According to ωB97M-V/C-PCM//B3LYP-D4, the aqueous oxidation of the Si-Sn bond of SiH3-SnH3 (a cluster model of SiGeSn) by peracetic acid (3 further explicit waters, etchant at 1 mol/L, one-step oxidation) (remark: this method missed its lab check; the change with temperature is unreliable) has a log10 of the Eyring rate per bond in s⁻¹ (80 °C, 1 mol/L of etchant) of -6.0.

According to hybrid DFT (HSE06), Pt(Si) in alpha-quartz silicon dioxide in No. 154 (charge +1, spin 1/2, about C2 symmetry, nucleus: Pt with 4 O at 1.83 to 1.89 Å, part of the defect and with the most spin) (remark: transition-metal guests' couplings missed their lab check; the ground state is unsure; much of the isotropic part may be the PAW potential's error; the orbital term is left out, and may be large) has a principal ¹⁹⁵Pt hyperfine value (smallest in size) of -889 MHz, a principal ¹⁹⁵Pt hyperfine value (middle in size) of -900 MHz, a principal ¹⁹⁵Pt hyperfine value (largest in size) of -1063 MHz and a core-polarization part of the isotropic ¹⁹⁵Pt hyperfine coupling of -762 MHz.

According to r2SCAN-D4 on a saddle from the learned potential OrbMol-v2, the gas-phase oxidative addition Ru(Me-amd)2(CO) + HCl → RuH(Me-amd)2Cl(CO) (Me-amd: N,N'-dimethylacetamidinate) (remark: not checked against measurements; DFT didn't confirm this saddle) has a transition-state electronic energy relative to the separated reactants (singlet path, step 2 of 2) of -57.5 kJ/mol.

At the optB88-vdW//rev-vdW-DF2 level, the step in which adsorbed CHC(CF3)O and adsorbed O react to give adsorbed CC(CF3)O and adsorbed OH on Rh(111) (remark: the same calculation in rev-vdW-DF2 missed its lab check) shows an activation barrier from the separately adsorbed reactants of 1.48 eV.

At the LAK on r2SCAN geometries level, an O atom (bonded to 2 In and 1 Ga; 2.76 Å from the defect) at an O vacancy holding two H (charge +2; as one H on metal and a hydroxyl; the missing O was bonded to 3 In; nearest metals In at 1.8 Å, In at 2.3 Å, In at 2.3 Å, In at 3.2 Å and In at 3.6 Å) in amorphous 10:1:1 indium-gallium-zinc oxide (remark: such values missed their lab check; a learned potential made the glass) shows a quadrupole coupling C_Q of ¹⁷O of 5.74 MHz.

According to scalar-relativistic r2SCAN, the xenon–hafnium neutral-atom pair in isolation (Φ = V/V_C, with V_C the bare-nucleus Coulomb repulsion, lowest electronic state found) (remark: not checked against measurements; lacks spin-orbit coupling, which matters here) has a screening function (2 Å apart) of 0.000279, a screening function (2.2 Å apart) of 0.000151, a screening function (2.4 Å apart) of 8.28e-05, a screening function (2.6 Å apart) of 4.42e-05, a screening function (2.8 Å apart) of 2.39e-05 and a screening function (3 Å apart) of 1.33e-05.

According to transition-state theory on HSE06-D3(BJ)//r2SCAN+rVV10, the reaction O-H* + Ru(acac)3 → O-Ru(acac)2* + Hacac (Ru(acac)3 = tris(acetylacetonato)ruthenium) on amorphous TiO2 film surface with an areal OH density of 4.1/nm² (1.46 nm² surface unit cell, gas-phase pressure of 10 Pa) (remark: r2SCAN+rVV10 missed its lab check on sticking probabilities; a lower, reacted state exists; an upper limit; one patch of a glass that a learned potential made; the saddle covers only part of the step) has a log10 of the net rate per site in s⁻¹, ignoring competing reactions (150 °C) of -3.1, a log10 of the net rate per site in s⁻¹, ignoring competing reactions (250 °C) of -1.2, a log10 of the net rate per site in s⁻¹, ignoring competing reactions (350 °C) of -1.7 and a log10 of the net rate per site in s⁻¹, ignoring competing reactions (450 °C) of -2.0.

According to RPBE//rev-vdW-DF2, the reaction 2 Ni(iPr-dad)2(g) + 1/2 Si2Cl6(g) → Ni2Si(s) + 2 iPr-dad(g) + 2 CH3CHCH2(g) + 2 CH2CCH2(g) + 4 HCN(g) + 5/2 H2(g) + 3 HCl(g) (iPr-dad: 1,4-diisopropyl-1,4-diazabutadiene) (remark: this method missed its lab check, putting depositions too far uphill) has an electronic reaction energy of 9.21 eV, a reaction free energy with each gas at 1 bar (200 °C) of -2.63 eV, a reaction free energy with each gas at 1 bar (300 °C) of -4.76 eV and a reaction free energy with each gas at 1 bar (400 °C) of -6.88 eV.

According to rev-vdW-DF2, Al(C2H5)Br2(ads) → AlBr2(ads) + C2H5(ads) on Al3Ti(110) with Al termination (remark: this method puts whole depositions too far uphill) has a reaction energy (each species adsorbed separately) of 0.26 eV.

At the HSE06 on r2SCAN+rVV10 geometries level, a 180° wall with an (100) wall plane in the polar o-phase (Pca2_1) of Hf0.5Zr0.5O2 (with the tetragonal pattern kept and the polar layers shifted by half a cell, cations ordered in planes that alternate along c, at -2% biaxial strain across the polar axis) (remark: not checked against measurements) shows a wall energy of 468.5 mJ/m² and a barrier for the whole wall to move one step (with oxygen staying in its cation tetrahedron) of 9.2 mJ/m².

At the LAK with a full core hole on r2SCAN geometries level, an O atom (neighbours Ga at 1.88 Å (which has 4 O), In at 2.10 Å (4 O), In at 2.12 Å (5 O); 2.56 Å from the defect) at an O vacancy (charge +2; the missing O was bonded to 3 In; nearest metals In at 2.6 Å, In at 2.6 Å, In at 2.7 Å, In at 3.1 Å and In at 3.5 Å) in amorphous 3:1:1 indium-gallium-zinc oxide (remark: such values missed their lab check; a learned potential made the glass) shows a shift of the onset of the O K-edge absorption (relative to the same atom without the defect) of -0.24 eV and a shift of the centroid of the O K-edge absorption (relative to the same atom without the defect) of -0.24 eV.

According to ωB97M-V//ωB97X-D3(BJ), gaseous WHCl3 (name: trichlorohydridotungsten) has a W 5d share of the orbital emptied by vertical ionization of 73 %, a Cl 3p share of the orbital emptied by vertical ionization of 24 % and a root-mean-square radius of the orbital emptied by vertical ionization of 1.6 Å.

At the ωB97M-V//ωB97X-D3(BJ) level, the gas-phase ligand exchange Rh(acac)(cod) + BH3 → RhH(cod) + BH2OC(CH3)(CHC(CH3)(O)) (acac: acetylacetonate, cod: 1,5-cyclooctadiene) (remark: not checked against measurements) shows a reaction enthalpy at 298 K of 3.8 kJ/mol, a Gibbs energy of reaction at 100 °C and 1 bar of -10.4 kJ/mol, a Gibbs energy of reaction at 200 °C and 1 bar of -14.8 kJ/mol, a Gibbs energy of reaction at 300 °C and 1 bar of -19.1 kJ/mol and a Gibbs energy of reaction at 400 °C and 1 bar of -23.5 kJ/mol.

At the transition-state theory on r2SCAN+rVV10 level, butylphosphonic acid adsorbed on pristine Co(0001) (1.47 nm² surface unit cell, gas-phase pressure of 10 Pa) shows a log10 of the equilibrium fractional coverage by the intact molecule, ignoring reactions (250 °C) of 0.0.

According to DFT (r2SCAN), F at an interstitial site in amorphous In-Ga oxide (In:Ga = 1:5 at. ratio) (site of a twofold-coordinated fluoride anion at charge -1, F–Ga distances of 1.93 and 1.99 Å, Fermi energy at the conduction band edge, with respect to ½F2) (remark: a learned potential made the glass; not checked against measurements; one site in one model) has a formation energy (charge -1) of -3.55 eV.

According to DFT (r2SCAN), Al at the Σ5 (210)[001] symmetric tilt grain boundary in bcc Mo (substituting for Mo 2.4 Å from the boundary plane, one solute atom per 0.89 nm²) (remark: this method missed its lab check) has a segregation energy from a substitutional site in bulk Mo (negative if bound) of -0.15 eV.

At the r2SCAN-D4//ωB97X-D3(BJ) level, the Ir⁺ + S⁻ ion-pair channel in gas-phase electron–IrS collisions (remark: not checked against measurements; includes a large, rough spin-orbit shift; a ground state's spin is unsure) shows a thermochemical threshold energy at 0 K of 11.33 eV.

At the r2SCAN+rVV10 level, SnI4 on the bare copper (111) surface (coverage 1.14 per nm², reacted: split into SnI2 (on Cu) and 2 × I (on Cu), 2 I-Sn bonds opened) shows a nonlocal dispersion term of the adsorption energy of -1.18 eV.

According to r2SCAN ΔSCF, the N(i)–S(Si) complex in diamond cubic silicon in No. 227 (charge +1, atom: S with 3 Si at 2.30 to 2.33 Å, part of the defect) (remark: such values missed their lab check, which had only other elements; one k-point can split like atoms by about 0.3 eV; less sure, as charge may have moved towards the hole) has a core-level S 2p binding-energy shift (relative to S on Si's site at charge 0) of 0.53 eV and a final-state (screening) part of the S 2p shift (relative to S on Si's site at charge 0) of 0.38 eV.

According to r2SCAN+rVV10, the reaction O-H* + Ru(EtCp)(NC4H4) → O-Ru(EtCp)* + pyrrole (Ru(EtCp)(NC4H4) = (ethylcyclopentadienyl)(pyrrolyl)ruthenium) on beta-Si3N4 (0001) with 6.0 OH and 6.0 NH groups per nm² (1.50 nm² of surface per supercell) (remark: this method missed its lab check on barriers; the slab has a lower form) has an activation barrier (from the adsorbed state) of 1.16 eV and a transition-state energy (relative to the separated reactants) of 0.10 eV.

According to RPBE//rev-vdW-DF2, Mo(HCl)N* dissociation to MoN* + HCl* on β-Mo2N(001) (Mo/N termination) has an activation barrier from the adsorbed reactant of 0.41 eV.

At the r2SCAN+rVV10 level, the tetragonal P42/nmc phase of HfO2 in which strontium replaces 6.25% of the cations, filling consecutive cation planes normal to the polar phase's b axis one at a time, and 3.12% of the oxygen atoms are removed for charge balance (unstrained Hf30Sr2O62 supercell) (remark: this method missed its lab check; the tetragonal cell is distorted, and is tetragonal only on average) shows an energy relative to the polar Pca21 phase of -13.1 meV per formula unit.

According to DFT (r2SCAN), a-HfO2/a-InGaZnO4 interface with a nearby oxygen vacancy (z = 1.4 Å into a-InGaZnO4 (z = 0 at interface 1), bonding neighbors: 1 Ga, 2 Zn) (remark: one site in one model; shallow levels aren't counted; includes a wider rearrangement of the stack; a lower structure may be missing) has a stable charge across the gap of amorphous InGaZnO4 of 2 e.

According to RPBE + dilute-defect thermodynamics with r2SCAN vibrations, Ca(i) in Al-Ca compound Al4Ca in No. 139 (near-⟨001⟩ Ca-Ca split interstitial on the Ca site) (remark: not checked against measurements) has a log10 of the equilibrium concentration per lattice site at 400 °C (stoichiometric crystal) of -24.7, a log10 of the equilibrium concentration per lattice site at 400 °C (0.2 at.% excess Al) of -27.0 and a log10 of the equilibrium concentration per lattice site at 400 °C (0.2 at.% excess Ca) of -14.2.